Calculated properties

KLiReBr6 [P-31c]
functional: r2SCAN+rVV10
average atomic basin volume of potassium from Bader analysis: 21.9 Å3
average atomic basin volume of lithium from Bader analysis: 3.8 Å3
average atomic basin volume of rhenium from Bader analysis: 15.0 Å3
average atomic basin volume of bromine from Bader analysis: 38.5 Å3

orthorhombic ZnPt2Sc2 [Immm]
functional: r²SCAN
average atomic basin volume of scandium from Bader analysis: 11.1 Å3
average atomic basin volume of platinum from Bader analysis: 26.2 Å3
average atomic basin volume of zinc from Bader analysis: 15.4 Å3

TiLuO3 perovskite
functional: r2SCAN+U
average atomic basin volume of lutetium from Bader analysis: 11.6 Å3
average atomic basin volume of titanium from Bader analysis: 7.8 Å3
average atomic basin volume of oxygen from Bader analysis: 12.3 Å3

Sc2MgAu4Al [R-3m]
functional: r²SCAN
average atomic basin volume of scandium from Bader analysis: 10.5 Å3
average atomic basin volume of magnesium from Bader analysis: 5.9 Å3
average atomic basin volume of gold from Bader analysis: 26.8 Å3
average atomic basin volume of aluminum from Bader analysis: 10.0 Å3

rhombohedral Co2Se3 [R-3c]
functional: r²SCAN
average atomic basin volume of cobalt from Bader analysis: 10.4 Å3
average atomic basin volume of selenium from Bader analysis: 20.6 Å3

hexagonal Ir3Rh3Cr2 [P-6m2]
functional: r²SCAN
average atomic basin volume of chromium from Bader analysis: 9.1 Å3
average atomic basin volume of rhodium from Bader analysis: 14.2 Å3
average atomic basin volume of iridium from Bader analysis: 16.0 Å3

monoclinic Ag5Cu2La4 [P2/m]
functional: r²SCAN
average atomic basin volume of lanthanum from Bader analysis: 24.0 Å3
average atomic basin volume of copper from Bader analysis: 19.9 Å3
average atomic basin volume of silver from Bader analysis: 27.1 Å3

tetragonal Ga9Ru5La2 [I4/mmm]
functional: r²SCAN
average atomic basin volume of lanthanum from Bader analysis: 20.0 Å3
average atomic basin volume of ruthenium from Bader analysis: 18.8 Å3
average atomic basin volume of gallium from Bader analysis: 14.6 Å3